DFT results

crystal  space group  functional  net magnetic moment μ [Bohr magnetons per atom]
SrLaCu2Ge2N2  P4mm  r2SCAN  0.00